{"compound": "adsorbed Al(C2H5)2Cl on Al-terminated Al3Ti(110)", "method": "rev-vdW-DF2", "remark": "some starts fell apart, so it may be short-lived", "minimum Al-Al bond length between adsorbate and surface [Å]": 2.98, "d(Al_ads–Ti_surf), shortest [Å]": 3.07, "d(Cl_ads–Al_surf), shortest [Å]": 2.32, "d_max(Al-C) within the adsorbate [Å]": 2.03, "C–C bond distance in the adsorbate [Å]": 1.54, "Al–Cl bond length in the adsorbate [Å]": 2.48}
{"compound": "Al(CH3)I2 on the Al/Sc-terminated (111) surface of Al3Sc", "method": "rev-vdW-DF2", "minimum Al-Al bond length between adsorbate and surface [Å]": 2.65, "d(Al_ads–Sc_surf), shortest [Å]": 3.11, "d(I_ads–Sc_surf), shortest [Å]": 3.01, "d(I_ads–Al_surf), shortest [Å]": 3.20, "Al–C bond length in the adsorbate [Å]": 1.97, "C–H bond length in the adsorbate [Å]": 1.10}
{"compound": "AlH(CH3) adsorbed on Al-terminated θ-CuAl2(001) precovered with 15.7 Al per nm²", "system": "lateral cell area: 1.46 nm²", "method": "rev-vdW-DF2", "minimum Al-Al bond length between adsorbate and surface [Å]": 2.70, "d(H_ads–Al_surf), shortest [Å]": 1.72, "Al–C bond length in the adsorbate [Å]": 1.98, "C–H bond length in the adsorbate [Å]": 1.10, "Al–H bond length in the adsorbate [Å]": 1.81}
{"compound": "adsorbed Al(CH3) on Al-terminated RuAl(100)", "method": "rev-vdW-DF2", "minimum Al-Al bond length between adsorbate and surface [Å]": 2.71, "d(Al_ads–Ru_surf), shortest [Å]": 3.12, "d(C_ads–Al_surf), shortest [Å]": 2.29, "Al–C bond length in the adsorbate [Å]": 2.16, "d_max(C-H) within the adsorbate [Å]": 1.11}
{"compound": "atomic Al adsorbed on Al/Ni-terminated NiAl(110) precovered with 12.2 Al per nm²", "system": "lateral cell area: 1.64 nm²", "method": "rev-vdW-DF2", "remark": "the surface itself rearranges", "minimum Al-Al bond length between adsorbate and surface [Å]": 2.71, "d(Al_ads–Ni_surf), shortest [Å]": 2.81}
{"compound": "AlH(N(CH3)2)2 adsorbed on Al-terminated Al3Ta(110)", "method": "rev-vdW-DF2", "minimum Al-Al bond length between adsorbate and surface [Å]": 2.60, "d(Al_ads–Ta_surf), shortest [Å]": 2.68, "d(N_ads–Al_surf), shortest [Å]": 2.10, "d(H_ads–Al_surf), shortest [Å]": 1.79, "d_max(Al-N) within the adsorbate [Å]": 1.97, "C–N bond length in the adsorbate [Å]": 1.48}
{"compound": "AlBrI3 adsorbed on Al-terminated γ-TiAl(110)", "method": "rev-vdW-DF2", "minimum Al-Al bond length between adsorbate and surface [Å]": 2.73, "d(Al_ads–Ti_surf), shortest [Å]": 2.86, "d(Br_ads–Al_surf), shortest [Å]": 2.77, "d(I_ads–Al_surf), shortest [Å]": 2.84, "d(I_ads–Ti_surf), shortest [Å]": 3.15, "Al–Br bond length in the adsorbate [Å]": 2.44}